Computed values

DFT (PBE) run on ordered MnTe₀.₅Se₀.₅ in P3m1, spins antiparallel between neighbouring (11-20) planes finished: maximum atom-resolved spin moment = 3.948 μB